Crystal  Symmetry  Functional  Longitudinal e_max [C m⁻²]  Largest longitudinal piezoelectric modulus d [pC/N]  max. shear d coefficient [pC/N]  Magnitude of the piezoelectric charge constant under hydrostatic pressure [pC/N]  Effective g33 along the optimum direction [mV m/N]  Maximum thickness-mode electromechanical coupling coefficient k_t² [%]
HgMgSeS  R3m, #160  r²SCAN+rVV10 and r²SCAN  0.44  10.7  21.7  0.1  100  2.5